Calculated properties

Within r²SCAN+rVV10, a surface Cu atom (bonded to 9 Cu, and to O of the adsorbate; 0.1 Å above the adsorbate-free surface's top heavy atom; one of 2 alike) beside reacted WO2Cl2 (split into ClO2W (on Cu) and Cl (on Cu)) on bare Cu(111) (coverage 1.14 per nm²) (remark: other products may be lower) is found to have a length of the shortest copper–copper bond of 2.49 angstrom, a d_max(Cu–Cu) of 2.61 angstrom and a surface–adsorbate Cu–O bond length of 2.15 angstrom.